{"compound": "(100) NiAl₅ surface", "space_group": "Cmmm", "system": "5.9 Å thick film", "method": "revPBE", "work function φ [eV]": 4.22}
{"compound": "(100) Fe₃Ni₂ surface", "space_group": "C2/m", "system": "17.4 Å thick film", "method": "DFT (PBE)", "work function φ [eV]": 4.58}
{"compound": "Sc4AlInN6", "space_group": "Pmmn", "system": "(010) surface, 4.7 Å film", "method": "optB88-vdW", "work function φ [eV]": 3.41}
{"compound": "(001) beta-Ag₂Te surface", "space_group": "P2₁/c", "system": "15.2 Å thick film", "method": "PBE+D4", "work function φ [eV]": 4.15}
{"compound": "Si2CGe", "space_group": "R3m", "system": "(11-20) surface, 5.1 Å film", "method": "DFT (PBEsol)", "work function φ [eV]": 4.84}
{"compound": "RuCuAl", "space_group": "F-43m", "system": "(110) surface, 9.9 Å film", "method": "DFT (r2SCAN)", "work function φ [eV]": 3.75}
{"compound": "(112̄0) PbSiGe₂ surface", "space_group": "R3m", "system": "6.3 Å thick film", "method": "DFT (PBE)", "work function φ [eV]": 4.19}
{"compound": "(112̄0) AlB2-type CaGa₂ surface", "system": "4.3 Å thick film", "method": "DFT (PBEsol)", "work function φ [eV]": 3.46}